First-principles data

Task: estimate the hybrid DFT (HSE06) result for the cesium lithium thallium chloride CsLiTlCl3 (P2_1/m).
Answer: calculated minimum direct band gap 4.72 eV, bandgap calculated with spin–orbit coupling (SOC) 4.54 eV and calculated min. direct gap (incl. SOC) 4.55 eV